Calculated properties

* Al_Ga + F near the interface of amorphous HfO2 on amorphous InGaZnO4, 2.9 Å into the amorphous InGaZnO4 from interface 1: hybrid DFT (HSE06) (remark: one site in one model; its depth differs with its charge; not checked against measurements) F binding energy relative to interstitial F 5.0 Å into a-InGaZnO4, positive if bound, E_F at the CBM of a-InGaZnO4 0.35 eV